Calculated properties

Mg3Pd20Si6 (Fm-3m), (111) surface; RPBE; adsorption energy of CO by RPBE: -0.96 eV
(211) ThPd6LaSe4S4 surface (P23, no. 195); RPBE; adsorption energy of CO by RPBE: -0.99 eV
(0001) Al4Ga2Pd4Rh surface (P-3m1, no. 164), slab: large; RPBE; adsorption energy of CO by RPBE: -0.26 eV
Nb18N19 (P-4m2), (001) surface, slab: large; RPBE; adsorption energy of CO by RPBE: -0.01 eV